An ordered monolayer of the thiol C11H25NS (R-SH → RS* + H*, R = 11-aminoundecyl, H* on a surface anion) on bare m-HfO<sub>2</sub>(001) surface was studied in BEEF-vdW on rev-vdW-DF2 geometries (remark: not checked against measurements; the surface may rebuild to a lower form; a small difference, which magnifies errors), where its reaction energy per added molecule (on going from 2.53 to 3.79 per nm², negative if favourable) equals -1.3 eV. An N atom (bonded to 2 C, and to La of the surface) of intact adsorbed pyridine on bare hexagonal La2O3(0001) (coverage 0.83 per nm²) was studied in r2SCAN+rVV10, where its bond length N-C equals 1.34 Å, its bond length N-La (to the surface) equals 2.85 Å and its height above the adsorbate-free surface's top heavy atom equals 2.1 Å. Within r2SCAN+rVV10, the reaction Si-C + HCl → Si-Cl + H-C of one molecule with one Si-C bond in amorphous Si<sub>40</sub>C<sub>44</sub>H<sub>60</sub> (SiC:H, [H] = 42 at.%) (at one 1.9 Å bond picked for a low transition state, with the attacked Si bonded to 4 C, and the leaving C to 4 Si at angles of 84°, 104° and 136° to the bond, in the product) (remark: the glass is a bond-switching model) is found to have a Bader charge of the attacked Si of 2.74 e, a Bader charge of the leaving C of -2.08 e, a Bader charge of the molecule's Cl of -0.75 e and a Bader charge of the transferred H of 0.01 e. The band of the O-H stretch of OH bonded to Ga and In (one mode per cell) at the reacting site after the step O-SiH2(NHtBu)* + H2O → O-SiH2(OH)* + tBuNH2 (earlier: SiH2(NHtBu)2 binds at O-H and loses NHtBu as tBuNH2) on a-InGaZnO<sub>4</sub> surface at a coverage of 6.9 OH/nm² (supercell cross-section 1.2 nm²) was studied in r2SCAN+rVV10 (remark: not checked against measurements; one small patch, and a learned potential made the glass; the product may have lower forms), where its infrared intensity (per cell, field normal to the surface) equals 16 km/mol. Within HSE06 hybrid DFT, Co on Al's site in rhombohedral LaAlO3 (R-3c) (net spin 0 μB at charge 0 and 1 μB at charge -1, in a metastable form at charge -1) (remark: a lower electronic state was found; from an extrapolated curve; such barriers missed their lab check, and real ones can be far lower) is found to have a classical capture barrier from the configuration-coordinate curves (electron capture at charge 0) of 0.16 eV. Within r2SCAN-D4//ωB97X-D3(BJ), the gas-phase dissociative electron attachment e⁻ + MnCp(CO)2(NCMe) → Mn(CO)2(NCMe)⁻ + Cp (NCMe: acetonitrile) (remark: not checked against measurements; the double hybrid and the other functionals disagree; a ground state's spin is unsure) is found to have a thermochemical threshold energy at 0 K of 2.34 eV. Within r2SCAN+rVV10, the band of the bend of CH bonded to two C and Ru (mixed with the C-C stretch of CH bonded to two C and Ru; the highest in wavenumber of 6 such; 2 modes per cell) at the reacting site before the step C5H5* → C5H4* + H* (earlier: Cp is adsorbed alone) on bare (0001)-oriented Ru (supercell cross-section 1.0 nm²) (remark: such values missed their lab check in r2SCAN+rVV10) is found to have a harmonic wavenumber of the band's lowest mode of 1360 cm-1 and a harmonic wavenumber of the band's highest mode of 1379 cm-1. Within HSE06 hybrid DFT, Cd on In's site in bixbyite In2O3 (Ia-3) (charge +1, spin 1, on the In site with 6 O at a mean 2.19 Å, about C2 symmetry, nucleus: In with 6 O at 2.13 to 2.19 Å, 2.19 Å from the atom with the most spin, mean of 2 alike) (remark: a lower, rearranged state exists) is found to have a quadrupole coupling eQVzz/h of ¹¹⁵In of -104 MHz, a field-gradient asymmetry η of 0.34, a net spin on the atom (in its Voronoi cell) of -0.009 electrons, a net s spin on the atom (in its PAW sphere) of -0.006 electrons, a net p spin on the atom (in its PAW sphere) of -0.007 electrons and a net d spin on the atom (in its PAW sphere) of 0.001 electrons.